Computed values

O<sub>2</sub> on 1 ML Pd/Ru(0001) (clean surface) by HSE06 (VASP) → O<sub>2</sub> dissociation activation energy E<sub>a</sub> 1.2 eV, energy change on dissociative chemisorption of O<sub>2</sub> -0.651 eV, electron work function prior to the arrival of O<sub>2</sub> 4.86 eV